Simulation summary

[r²SCAN] NiRh6V (I4/mmm): lightness (L*) = 90, CIELAB a* = 0.00, b* value = 0.00, colour coordinate C* (CIELAB) = 0.00
[r²SCAN+rVV10] Ca7N2Sb3 (I4/mmm): lightness (L*) = 54, CIELAB a* = -2, b* value = -11, colour coordinate C* (CIELAB) = 11
[r²SCAN] HfCoBC (P4/nmm): lightness (L*) = 77, CIELAB a* = 1, b* value = 5, colour coordinate C* (CIELAB) = 5
[r²SCAN] Ge3Ir6LaSi (P-6m2): lightness (L*) = 75, CIELAB a* = 0.00, b* value = 1, colour coordinate C* (CIELAB) = 1
[r²SCAN] Zn3GaAl (C2/m): lightness (L*) = 93, CIELAB a* = 0.00, b* value = -1, colour coordinate C* (CIELAB) = 1
[r²SCAN] B2GaRu5Ti2 (P4/mbm): lightness (L*) = 78, CIELAB a* = 2, b* value = 0.00, colour coordinate C* (CIELAB) = 2
[r²SCAN] Au5Ca6Pt (Cmmm): lightness (L*) = 78, CIELAB a* = -8, b* value = 6, colour coordinate C* (CIELAB) = 10
[r²SCAN] AlCa2Ir2Zn (Ibam): lightness (L*) = 81, CIELAB a* = 2, b* value = 3, colour coordinate C* (CIELAB) = 4